First-principles data

Compound	Space group	Functional	Volume [Å³ per atom]
As$_{4}$W$_{5}$	I4/m	PBEsol	16.6
Be2Zn3SSe4	Cm	HSE06	19.9